Computed values

| crystal | symmetry | method | formation energy per atom [eV atom⁻¹] |
|---|---|---|---|
| LiGe2As3 | Imm2 | DFT (r2SCAN) | -0.20 |
| BeZnSe₂ | Cc | DFT (r2SCAN) | -0.87 |